First-principles data

Task: estimate the r2SCAN+D3(BJ) result for a neutral Nb-on-V antisite in Ta4Nb3V (P4/mmm) (32-atom cell, from the pure elements).
Answer: ΔE_f 0.00 eV

Task: estimate the DFT (r2SCAN) result for Fe₂CoNiGe₈ (Immm, orthorhombic).
Answer: electronic DOS in a window of about ±0.4 eV centered on the Fermi energy 0.270 states/eV per atom, spin polarization ratio near the Fermi energy 32.49 %, maximum spin magnetic moment on a single atom 1.066 Bohr magnetons and enthalpy of mixing ΔH_mix from the Cmmm end members FeCoGe₄ and FeNiGe₄ 2.579 meV atom⁻¹

Q: What does DFT (LDA) give for the (11-20) surface of NiCuSn2 (P-3m1) (8.0 Å film)?
A: The electron work function is 4.78 eV.

Q: What does DFT (r2SCAN) give for a (100) slab of TiAl₃N₄ (I4/mmm, tetragonal) (t_film = 4.1 Å)?
A: The electronic DOS in a window of about ±0.2 eV centered on the Fermi energy is 0.597 states/eV per atom.

Q: What does PET-MAD-S 1.6 (machine-learned potential) give for Sb substituting for Zn (site 4 of 4) in HgZn₂Te₃ (Pm, monoclinic) (substitution level 1/8)?
A: The substitution energy E_sub is 2.05 eV.

Q: What does BEEF-vdW give for a neutral La-on-Ru antisite in La2RuZn3 (R-3m) (24-atom cell)?
A: The electronic DOS in a window of about ±0.4 eV centered on the Fermi energy is 0.748 states/eV per atom.

Task: estimate the TASK result for a (001) slab of AuAl (P4/nmm, tetragonal) (t_film = 15.8 Å).
Answer: electronic DOS in a window of about ±0.2 eV centered on the Fermi energy 0.210 states/eV per atom

Task: estimate the hybrid DFT (HSE06) result for a (10-10) slab of VAl₅ (P6₃22, hexagonal) (t_film = 4.2 Å).
Answer: electronic DOS in a window of about ±0.2 eV centered on the Fermi energy 0.345 states/eV per atom and maximum spin magnetic moment on a single atom 2.552 Bohr magnetons